First-principles data

Formula  Method  Result
K (100) on top of ThP (100)  r2SCAN+rVV10  work of separation 0.390 J/m²; shortest distance across 3.22 Å; contact potential -0.657 eV
NaCl (110) on top of Ba₃As₂O₈ (0001), fit 4  r2SCAN+rVV10  work of separation 0.527 J/m²; shortest distance across 2.22 Å; interface dipole 2.10 eV